Computed values

V(Pb)[0] in TaPb2ScO6 (Amm2) (30-atom cell, from the pure elements) was studied in r2SCAN, where its defect formation enthalpy ΔHf equals 4.43 eV.
The (11-20) surface of MgZn4Te5 (R3m) (8.7 Å film) was studied in WC, where its conduction band minimum below the vacuum level equals 3.25 eV.